DFT results

the surface step BH3* + F* → BH2* + HF* on the (321) face of molybdenum was studied in rev-vdW-DF2 (remark: not checked against measurements), where its reaction energy with each species adsorbed separately equals 1.49 eV.
The reaction Ru(PhEt)(Et-chd) → Ru(PhEt)* + Et-chd* (Ru(PhEt)(Et-chd) = (1-ethyl-1,4-cyclohexadiene)(ethylbenzene)ruthenium) at a full inhibitor layer of acetylacetone (enol) (bound by Hacac → C5H7O2* + ½ H2; 2.5 per nm²), less one molecule per cell, on bare Ru(0001) (1.57 nm² cell) was studied in rev-vdW-DF2//r²SCAN+rVV10 (remark: not checked against measurements; a spectator ligand has slipped on or left its metal; the inhibitors move aside, over an unknown barrier), where its reaction energy with the products still adsorbed, referenced to the separated reactants equals -0.79 eV.